Simulation summary

## 1T-TiS$_2$ in P-3m1
GFN1-xTB (tight binding) results
remark: doubtful: it relaxed to a cell whose proportions differ from the given one's by over 8%
D(E) averaged from about 0.2 eV below to about 0.2 eV above E$_F$: 1.670 states/eV per atom
⟨v$_F$⟩: 0.493 10⁵ m/s